Simulation summary

When Co3FeGa4 (Im-3m, cubic) is calculated with OFR2, the magnetic moment is 0.03 μB/atom.
We ran HSE06 on hexavanadium tridecaoxide (C2/m, monoclinic) (remark: the magnetic order is undecided) and found that its magnetic moment is 0.21 μB/atom.
When Ir3Si5Zr2 (Ibam, orthorhombic) is calculated with r²SCAN, the magnetic moment is 0.00 μB/atom.
When NaMgAs (P4/nmm) is calculated with r2SCAN+rVV10, the magnetic moment is 0.00 μB/atom.